Q: What does r²SCAN+rVV10 give for InSbTe₃ (#10) (spin-unpolarized)?
A: The mean atomic volume is 32 A^3/atom.

Q: What does r²SCAN+U, scaled to measurement give for CsCd₂Cl₅ (#63)?
A: The Mn²⁺ emission energy (r2SCAN+U) is 1.81 eV.

Task: estimate the the study of doping limits (r²SCAN+rVV10, against HSE06's band edges) result for Ba₂GaSe₄ (#14).
Answer: upper limit of the Fermi level under n-type doping, measured down from the CBM 0.40 eV, p-type Fermi level limit above E_v 0.19 eV and larger of the n-type and p-type doping limits 0.40 eV

Task: estimate the DFT-r2SCAN result for Mg2TeSe (R3m).
Answer: density 3.56 g/cm³, decomposition energy ΔE_d (compound minus competing phases) 31 meV atom⁻¹ and crystal binding energy relative to isolated atoms 3.29 eV/atom

Q: What does DFT-r2SCAN give for tetragonal triiron boride (#82)?
A: The modulus of elasticity in shear is 95 GPa and the modulus of elasticity is 246 GPa.
As measured, Fe3B (amorphous) has a Young's modulus of 185 GPa (at magnetic saturation).

Task: estimate the r²SCAN+rVV10 result for GdBiTe₃ (#160).
Answer: mean atomic volume 35 A^3/atom

Task: estimate the DFT-r2SCAN result for Zr₄Sb₃ (#220).
Answer: density 7.52 g/cm³, decomposition energy ΔE_d (compound minus competing phases) 41 meV atom⁻¹, crystal binding energy relative to isolated atoms 5.13 eV/atom and total density of states (TDOS) at E_F 0.72 per eV per atom

Task: estimate the r²SCAN+rVV10 result for BaZnGa (#44).
Answer: density 5.92 g/cm³, decomposition energy ΔE_d (compound minus competing phases) 37 meV atom⁻¹, crystal binding energy relative to isolated atoms 2.69 eV/atom and total density of states (TDOS) at E_F 0.47 per eV per atom

Q: What does r²SCAN with spin-orbit coupling give for In7Te10 (R32)?
A: The conduction-band-edge spin splitting calculated with r²SCAN is 6 meV, the linear spin-splitting coefficient at the conduction band minimum (r2SCAN) is 0.31 eV Å, the Rashba-like share of the spin pattern at the bottom of the conduction band (r2SCAN meta-GGA) is 0.00 %, the single-axis share of the spin texture at the conduction band minimum in r²SCAN is 100 %, the overall proportion of CBM spin polarization along one axis from r2SCAN is 100 % and the valley splitting at the valence band maximum (r2SCAN) is 0.000 meV.

Task: estimate the DFT-PBEsol result for FeZr23N12 (Pmm2).
Answer: magnetic moment per atom 0.0 μB per atom

Task: estimate the r²SCAN+rVV10 result for Cd2InSb5 (C2/m).
Answer: formation enthalpy 0.1 eV/atom

Q: What does DFT-r2SCAN give for the (1 3 0) surface plane of Ti₄GaC₂ (#63) (remark: on (130), with the saddle 0.64 eV below the gas)?
A: The DFT-r2SCAN reaction barrier for NH₃ dissociation starting from the free molecule and clean surface is 0.00 eV.